{"formula": "methylated amorphous SiO2 (a model of SiOCH), with 2.8 Si-CH3 and 1.4 OH per nm²", "case": "reaction O-H* + Ru(EtCp)2 → O-Ru(EtCp)* + EtCpH (Ru(EtCp)2 = bis(ethylcyclopentadienyl)ruthenium) at a full inhibitor layer of benzoic acid (bound by PhCOOH + OH* → C7H5O2* + H2O; 0.7 per nm²), 1.45 nm² cell, gas at 10 Pa", "xc": "transition-state theory on ωB97M-V//r2SCAN+rVV10", "remark": "not checked against measurements; an unconfirmed saddle; one patch of a glass that a learned potential made; the slab may have a lower form; with estimated vibrations", "Arrhenius activation energy referenced to the adsorbed state at 250 °C [eV]": 2.70, "log10 of the rate constant from the adsorbed state in s⁻¹ at 250 °C": -12.8, "log10(k_rev/s⁻¹) at 250 °C": 7.3, "log10 of the reactive sticking probability at 250 °C": -23.4}
{"formula": "bare Ru(0001)", "case": "reaction [C4H7O]* + Hf(NMe2)4 → NMe2* + [C4H7O]Hf(NMe2)3* (Hf(NMe2)4 = tetrakis(dimethylamido)hafnium) at a full inhibitor layer of butanal (bound by butanal → C4H7O* + ½ H2; 3.8 per nm²), less one molecule per cell,, 1.57 nm² cell, gas at 10 Pa", "xc": "transition-state theory on rev-vdW-DF2//r2SCAN+rVV10", "remark": "not checked against measurements; from a constrained structure, not a true saddle; with estimated vibrations", "Arrhenius activation energy referenced to the adsorbed state at 250 °C [eV]": 0.60, "log10 of the rate constant from the adsorbed state in s⁻¹ at 250 °C": 7.3, "log10(k_rev/s⁻¹) at 250 °C": -0.2, "log10 of the site-normalised forward rate (s⁻¹) at 250 °C, reverse step neglected": -6.0}
{"formula": "amorphous Si3N4 with 4.3 NH2 and 4.3 NH per nm²", "case": "reaction N-H* + MoOF4 → N-MoOF3* + HF at a full inhibitor layer of acetic acid (bound by AcOH + NH2* → C2H3O2* + NH3; 4.3 per nm²), 1.16 nm² cell, gas at 10 Pa", "xc": "transition-state theory on r2SCAN+rVV10", "remark": "not checked against measurements; a structure isn't fully relaxed; from a constrained structure, not a true saddle; its edge-sharing tetrahedra may be unusually reactive; one patch of a glass that a learned potential made; the slab has a lower form; with estimated vibrations", "Arrhenius activation energy referenced to the adsorbed state at 400 °C [eV]": 1.31, "log10 of the prefactor of the reaction from the adsorbed state in s⁻¹ at 400 °C": 13.2, "log10 of the rate constant from the adsorbed state in s⁻¹ at 400 °C": 3.5, "log10(k_rev/s⁻¹) at 400 °C": 7.3, "log10 of the reactive sticking probability at 400 °C": -3.7}